crystal	space group	system	functional	remark	result
Sc₆Te₃SeS₂	C2/m	neutral tellurium vacancy (VTe) (site 1 of 2), 36-atom cell, from the pure elements	vdW-DF2	doubtful: it includes the strain energy of another functional's geometry	defect formation energy 2.67 eV
Ba₃Cu₄Sb₄	P1̄	substitutional nickel on the copper site (NiCu) (3-fold site), 1 in 12	PBEsol	-	lattice constant a 4.525 Å; lattice constant b 4.732 Å; lattice constant c 13.48 Å; mean distance from the doped site to its 3 nearest neighbours 2.495 Å; change in volume per atom -0.433 %
W₂S₂SeTe	P3m1	substitutional iodine on the tellurium site (ITe) (site 2 of 2), 1 in 6	PBEsol	doubtful	computed widest gap near the Fermi level 0.341 eV
anti-CdI2-type dititanium monoxide	P3̄m1	substitutional rhenium on the titanium site (ReTi), 1 in 18	r²SCAN+SOC	-	substitution energy 2.80 eV